formula, symmetry, system, theory, remark, result
MgSnN2 (magnesium tin nitride), No. 33, Li-on-Mg substitution, r²SCAN with HSE06 band edges, further charges may be stable, trap level E_t − E_v (0/-) 0.74 eV; trap depth E_c − E_t (0/-) 1.53 eV
Ba2CrO4, P21/c, "(001) surface, ending in Ba over O, pattern: 1 of 2 that end so, from the bulk band edges", r²SCAN+U, -, E_vac − E_CBM 0.43 eV
monoclinic ZrO2, P21/c, Y on Zr's site next to interstitial F, DFT (r2SCAN), Y_Zr–F_i(0) can rearrange into a lower defect; the host may rearrange around Y_Zr–F_i(0); Y_Zr–F_i can rearrange into a lower defect; F_i(+1) can rearrange into a lower defect; F_i can rearrange into a lower defect, E_bind (energy cost of separating the pair) for Y_Zr′ + F_i• ⇌ (Y_Zr-F_i)× 1.65 eV
CuV3O8(001), No. 2, "terminated by a half layer of Cu over O, from the bulk band edges", DFT (r2SCAN), -, E_vac − E_CBM 6.04 eV